First-principles data

* alpha-CaSiN2: r2SCAN+rVV10 rigidity modulus 88 GPa, Young's modulus 221 GPa
* Ni7Al2O10 (space group P-1, No. 2): r2SCAN+U max. atomic moment 1.67 Bohr magnetons, magnetic polarization J 0.00 T, min(E_non-FM) − EFM -75 meV per magnetic atom
* ScFeSi (space group Pnma, No. 62): r²SCAN atomic volume 15.4 Å3/atom
* Sc2HfO5(110) surface (space group Cmc21, No. 36), against: GaAs: HSE06, as a correction to r2SCAN HSE06 ionization potential 7.28 eV, electron affinity χ calculated with HSE06 0.78 eV